Simulation summary

r2SCAN ΔSCF on r2SCAN+rVV10 geometries gives a Cl atom (bonded to 3 Ru of the surface) of reacted Cl2 (split into 2 × Cl (on Ru)) on Ru(0001), with a full layer of H in fcc hollows (coverage 0.99 per nm²) (remark: other products may be lower) an E$_{B}$(Cl 2p3/2) (E$_{F}$ = 0, calibrated to one experimental line) of 198.59 eV.
harmonic transition-state theory on optB88-vdW//rev-vdW-DF2 predicts that SiClI$_{2}$* → SiI$_{2}$* + Cl* on the Si-terminated tetragonal MoSi$_{2}$(112) surface (remark: the same calculation in rev-vdW-DF2 missed its lab check on barriers; the saddle is mainly another motion than the bond's breaking) has a log10 of the forward rate constant in s⁻¹ at 200 °C of 10.1, a log10 of the forward rate constant in s⁻¹ at 300 °C of 10.5 and a log10 of the forward rate constant in s⁻¹ at 400 °C of 10.8.